| compound | space group | system | theory | result |
|---|---|---|---|---|
| VTiN2 | Pmm2 | +2% biaxial strain in the (010) plane, other dimensions held | PBEsol | calculated band gap 0.0 eV |
| Bi3Sb5 | R3m | - | SevenNet-l3i5 (machine-learned potential) | G_VRH 13.04 GPa; VRH Young's modulus 35.20 GPa; single-crystal elastic constant C11 63.37 GPa; single-crystal elastic constant C12 29.66 GPa; single-crystal elastic constant C13 32.10 GPa; single-crystal elastic constant C33 43.46 GPa |